With PBEsol, we obtain for a neutral Cu interstitial defect (Cu_{i}) in VHf2Ba3O9 in P-3m1, No. 164 (30 atoms per supercell, pure elements as reference) (remark: doubtful) a formation energy of 4.31 eV.
With r2SCAN+SOC, we obtain for Sn substituting for Mg in MgLa2Y in C2/m (1 in 8) a density of states within about 0.4 eV of the Fermi level of 1.153 states/eV per atom.